First-principles data

Calculations on Ba₂PBr (R3̄m, no. 166) with SevenNet-l3i5 (machine-learned potential) yield a ΔE_f of -1.64 eV/atom.
With DFT-LDA, we obtain for Nb3TeBr7 (P3m1) a calculated lowest direct band-gap energy E_dir of 0.628 eV.
Calculations on Cs₂K₂ZrSe₄ (C222, no. 21) with HSE06 hybrid DFT yield a calculated lowest direct band-gap energy E_dir of 3.211 eV.
With r²SCAN+rVV10, we obtain for NiTeBr (R3m, no. 160) a V/N of 22.8 Å3/atom.
With r²SCAN+D3(BJ), we obtain for C₆H₅BrN₂ (P1̄, no. 2) (under 4 GPa pressure) (remark: doubtful) an electron band mass of 1.36 m₀.
With DFT (PBEsol), we obtain for BaTiV₂O₈ (P3̄m1, no. 164) (remark: without LO-TO splitting) an ω_max(Γ) of 975 cm⁻¹.
With r2SCAN meta-GGA, we obtain for Ca₂SiSe₄ (Cmmm, no. 65) a 589 nm reflectivity of 20.78 %, an optical constant n at 589 nm of 2.653, a k (589 nm) of 0.227, an optical constant n at 193 nm of 2.118 and a k (193 nm) of 2.010.
Calculations on Rb2LaReN4 (I-4) (at 1 GPa) with DFT (PBEsol) yield a V/N of 20.4 Å3/atom.
With r2SCAN meta-GGA, we obtain for Mn₅Pb₂Al (I4/mmm, no. 139) (remark: doubtful) a G_VRH of 22.55 GPa, a Young's modulus (Voigt–Reuss–Hill average) of 60.31 GPa, a single-crystal elastic constant C11 of 127.4 GPa, a single-crystal elastic constant C12 of 23.07 GPa, a single-crystal elastic constant C13 of 47.73 GPa and a single-crystal elastic constant C33 of 72.34 GPa.
With HSE06 hybrid DFT, we obtain for brownmillerite Sr₂In₂O₅ (Ima2, no. 46) a calculated lowest direct band-gap energy E_dir of 2.299 eV.
Calculations on Ga₂ZrO₅ (Cmcm, no. 63) with DFT (PBEsol) yield a harmonic mean of the directional hole effective masses of 1.479 m₀ and a 50th-percentile optical transition energy of 8.563 eV.
Calculations on Sc₃O (R3̄c, no. 167) with r2SCAN meta-GGA yield a lattice parameter along the a axis of 5.653 angstrom, a lattice parameter c of 15.52 angstrom, a mass density of 3.501 g/cm³ and an average nearest-neighbor distance ⟨d_NN⟩ of 2.249 angstrom.